Calculated properties

When the fluorine–niobium complex (F<sub>O</sub>–Nb<sub>Hf</sub>) in monoclinic hafnium(IV) oxide (charge +1, spin 1/2, on the O site with 3 Hf at a mean 2.08 Å, about C1 symmetry, nucleus: Nb with 6 O at 1.99 to 2.21 Å and 1 F at 2.22 Å, part of the defect and with the most spin) is calculated with r2SCAN on HSE06 geometries, the N↑ − N↓ in the atom's Voronoi cell is 0.771 electrons.
We ran DD-PBE0 on HSE06 geometries on the sulfur–oxygen complex (S<sub>C</sub>–O<sub>i</sub>) in 4H-carborundum (4H polytype, charge +1, spin 1/2, on the quasi-cubic site of C, about C1 symmetry, nucleus: Si with 1 O at 1.78 Å and 4 C at 1.90 to 1.95 Å, 1.9 Å from the atom with the most spin) (remark: this charge is never the stable one) and found that its N↑ − N↓ in the atom's Voronoi cell is -0.007 electrons.